DFT results

Within DFT (LDA), AlScLuN₃ in Imm2 (remark: doubtful: the gap is so narrow that the bands may be inverted) is found to have a CBM effective mass of 0.24 m₀.